Simulation summary

With r²SCAN+rVV10, we obtain for rhombohedral Y3Ag3ZrSe8 (space group R-3m) a 4d-projected electron count per Ag site in the occupied bands of 9.9, a mean energy of the filled silver 4d states measured from the valence band edge of -3.09 eV, a 4d-projected electron count per Y site in the occupied bands of 1.8, a 4d-projected electron count per Zr site in the occupied bands of 2.5, a 4p-projected electron count per Se site in the occupied bands of 4.7 and a mean energy of the filled selenium 4p states measured from the valence band edge of -2.50 eV.